DFT results

Calculations on the gas-phase reaction Ru(tfac)3 → Ru(tfac)2 + tfac (tfac: trifluoroacetylacetonato) with ωB97M(2)//PBE0-D3(BJ) (remark: not checked against measurements) yield a bond dissociation energy at 298 K (as an enthalpy) of 352.8 kJ/mol.

Calculations on 2H-stacked MoS2 (P63/mmc) in which tantalum substitutes for 4.17% of the molybdenum atoms (impurity density 7.7×10²⁰ cm⁻³) (layered bulk, neutral dopants in a periodic supercell, undoped r2SCAN+rVV10 lattice parameters, without SOC) with TASK on r²SCAN+rVV10 geometries (remark: not checked against measurements) yield a number of mobile holes per impurity atom of 1.

With PBEsol on HSE06 geometries, we obtain for C on O's site with added H (charge +3; 1.8 Å into the amorphous InGaZn4O7 from the interface; nearest its centre are C at 0.6 Å, H at 0.6 Å and O at 1.5 Å) in a stack of non-crystalline Al2O3 layer over a non-crystalline InGaZn4O7 underlayer (remark: atoms' shifts narrowly missed their lab check; one small model of the interface; includes a wider rearrangement of the stack; a lower structure may be missing) an O 1s ΔBE due to the defect (initial state, single atom, r = 1.5 Å from the defect centre) of 2.69 eV, a Zn 2p ΔBE due to the defect (initial state, single atom, r = 2.3 Å from the defect centre) of 0.81 eV, a Zn 2p ΔBE due to the defect (initial state, single atom, r = 2.4 Å from the defect centre) of 1.33 eV, a Zn 2p ΔBE due to the defect (initial state, single atom, r = 2.6 Å from the defect centre) of 1.11 eV, an initial-state contribution to the defect-induced O 1s binding-energy shift ΔE_B of an individual atom 2.9 Å from the defect center (algebraically lower of 2 distinct shifts at that distance) of -0.04 eV and an initial-state O 1s core-level shift (CLS) in binding energy due to the defect for a single atom at 2.9 Å from its centre (higher in value of 2 inequivalent sites there) of 0.42 eV.

Calculations on a N substitutional on O in C-type yttrium oxide (charge +3, spin 1, about C1 symmetry, nucleus: Y with 5 O at 2.15 to 2.38 Å and 1 N at 2.45 Å, 2.45 Å from the atom with the most spin) with DFT-HSE06 (remark: this charge is never the stable one; the isotropic part lacks core polarization) yield a ⁸⁹Y principal hyperfine coupling constant (smallest in magnitude) of -0.08 MHz, an intermediate-magnitude principal value of the ⁸⁹Y hyperfine tensor of 6.41 MHz and a largest-magnitude principal value of the ⁸⁹Y hyperfine tensor of 6.61 MHz.

With DFT-PBEsol, we obtain for ZrO2 (polar orthorhombic Pca2₁) doped with Gd on 6.25% of the cation sublattice and charge-balanced by vacancies on 1.56% of O sites ((001)-oriented film at -2% epitaxial strain, biaxial, one Zr30Gd2O63 special quasirandom structure, uniform switching through the Pbcm phase, oxygen ions passing through the cation planes) (remark: not checked against measurements) an energy difference between the reversed and initial states at fixed dopant positions of 16.1 meV per formula unit and a switched charge density along c divided by two (P_s) of 68.2 μC cm⁻².

With scalar-relativistic CCSD(T), we obtain for a neutral Al atom interacting with a neutral S atom in vacuum (lowest electronic state found, relative to the separated-atom limit) (remark: not checked against measurements) a pair potential V(r) at r = 1.5 Å of 3.077 eV, a pair potential V(r) at r = 1.6 Å of -0.080 eV and a pair potential V(r) at r = 1.8 Å of -3.197 eV.

With PBEsol on HSE06 geometries, we obtain for a Ge substitutional on Al complexed with a missing O atom in alpha-alumina (charge -2, spin 1/2, about C1 symmetry, nucleus: Ge with 2 O at 2.13 to 2.41 Å and 2 Al at 2.34 to 2.36 Å, part of the defect and with the most spin) (remark: the isotropic part lacks core polarization) an isotropic hyperfine coupling A_iso of the ⁷³Ge nucleus of -399 MHz and a ⁷³Ge dipolar hyperfine constant T (A∥ = a_iso + 2T) of -25.8 MHz.

Calculations on a 3-layer stack of InSe in AbbA BccB AbbA stacking (sites lettered from the bottom, anions in capitals) with rev-vdW-DF2 (remark: not checked against measurements) yield a V_2 − V_1 (mean electrostatic potential at each layer's atoms, layers numbered from the bottom) of 7.6 mV and a V_3 − V_2 (mean electrostatic potential at each layer's atoms, layers numbered from the bottom) of -7.6 mV.